Calculated properties

Rh₃NiGa₂ in P4/mmm, Ge_Ga, 1/8 substitution
functional: PBEsol
N(E) within ~0.4 eV of E_F: 0.851 states/eV per atom
DOS spin polarization near E_F: -39.36 %
net magnetic moment of the simulation cell (spin only): 5.358 μ_B
maximum site-projected spin moment: 0.781 μ_B

(0001) hcp Sn surface, slab thickness = 16.0 Å
functional: MS0
N(E) within ~0.2 eV of E_F: 0.612 states/eV per atom

(110) Ta₂CN surface in Cmc2₁, slab thickness = 8.2 Å
functional: r2SCAN
average nearest-neighbor distance ⟨d_NN⟩: 2.140 Å
vertical distance between the film's topmost and bottommost nuclei: 7.158 Å
shortest nearest-neighbor distance: 2.048 Å

(100) Hf₂TiCrN₄ surface in I4̄m2, slab thickness = 10.9 Å
functional: HSE06
remark: doubtful
maximum site-projected spin moment: 3.484 μ_B

Ag₂ZnIn in I4/mmm, Cu_Ag, 1/16 substitution
functional: PET-OMat-S (machine-learned potential)
substitution energy: 0.22 eV

(101̄0) Sc₂Rh₃Ga surface in P3̄m1, slab thickness = 3.8 Å
functional: PBEsol
N(E) within ~0.2 eV of E_F: 0.440 states/eV per atom

(001) TiNiCu₂ surface in P4/nmm, slab thickness = 10.4 Å
functional: HSE06
calculated E_gap: 0.00 eV

Nb8Co in I4/mmm
functional: PET-OMat-S (machine-learned potential)
B_0: 178 GPa

VHf₃NbC₅ in Imm2
functional: rev-vdW-DF2
calculated E_gap: 0.00 eV

NaRhS2 in P-3m1, (11-20) surface, 10.8 Å film
functional: HSE06
VBM depth below vacuum: 5.34 eV

TiSi₃O₈ in P3, Siᵢ[0], 36-atom supercell, referenced to the pure elements
functional: r2SCAN
formation energy: 3.31 eV

(100) Ba₂Ag₃Se₂S₂ surface in I4/mmm, slab thickness = 9.5 Å
functional: rev-vdW-DF2
work function: 5.07 eV